Computed values

Calculations on an O atom (bonded to 1 Ga and 2 Zn at 1.88 to 1.93 Å) in melt-quenched amorphous InGaZnO4 (quench rate 3 K/ps) (defect-free quenched configuration #3) with LAK on r²SCAN geometries (remark: such values missed their lab check; a learned potential made the glass) yield a quadrupole coupling C_Q of ¹⁷O of 4.21 MHz.